Computed values

HSE run on ordered GaP₀.₅Sb₀.₅(010) surface [Cm, monoclinic], 6.1 Å film finished: mean distance to the closest neighbouring atom = 2.425 angstrom, separation of the film's two opposite outermost atomic planes = 4.822 angstrom, minimum interatomic distance = 2.320 angstrom
r²SCAN run on Mo₄BSi(110) surface [P4/mcc, tetragonal], 8.1 Å film finished: electron work function = 4.17 eV
r2SCAN+D3(BJ)-ATM run on Ta₂RuAl₃ [P6₃/mmc, hexagonal], neutral ruthenium monovacancy, 36-atom cell, from the pure elements finished: E_f = 2.75 eV
r²SCAN run on YSc₅Ni₂Zn₄ [C2/m, monoclinic] finished: mean bond length at the Sc site for 14-fold coordination = 3.054 angstrom, mean bond length at the Y site for 14-fold coordination = 3.075 angstrom
GGA-PBEsol run on ordered In₀.₂Ga₀.₈Sb [Imm2, orthorhombic] finished: average volume per atom = 29.7 Å³/atom
r2SCAN+rVV10 run on Cd₃SnAt₈ [Pm, monoclinic] finished: formation energy = -0.73 eV/atom
HISS run on Hf₂WTiO₈(010) surface [Cmm2, orthorhombic], 10.1 Å film (remark: doubtful: it includes the strain energy of another functional's geometry) finished: γ_surf = 0.93 J m⁻²
HSEsol run on Zr₂CrWTa₄C₈ [P-1, triclinic] (remark: doubtful: it includes the strain energy of another functional's geometry) finished: formation energy referenced to the C2/m phases of ZrCrTa₂C₄ and ZrWTa₂C₄ = -6.095 meV per atom
GGA-PBEsol run on VSe2, sheet finished: electron work function = 5.50 eV
r2SCAN+rVV10 run on VRh(101) surface [P4/mmm, tetragonal], 10.8 Å film (remark: doubtful: the cells may differ in a second way, such as a distortion that only some of them made, so their differences needn't come from the stated change) finished: density of states N(E) averaged over approximately EF ± 0.2 eV = 0.830 states/eV per atom
TM run on BaIrAlO₆(11-20) surface [P312, trigonal], 7.6 Å film finished: E_vac − E_VBM = 5.72 eV
MACE-MPA-0 (machine-learned potential) run on Ca2Rh3Ni [R-3m], neutral H interstitial, 24-atom cell, from the pure elements finished: E_f = -0.43 eV
r²SCAN run on Y₂ScGe₂ [P4/mbm, tetragonal] finished: formation energy = -0.95 eV/atom
BEEF-vdW run on Li₂ZnSi [P-3m1, trigonal] finished: density of states N(E) averaged over approximately EF ± 0.4 eV = 0.078 states/eV per atom
vdW-DF3-opt1 run on LiO2 [Pbca], (001) surface, 3.7 Å film (remark: doubtful: it includes the strain energy of another functional's geometry) finished: γ_surf = 0.46 J m⁻²
HSE run on La₂CoRhO₆(11-20) surface [R-3, rhombohedral], 5.6 Å film finished: electron affinity χ = 4.27 eV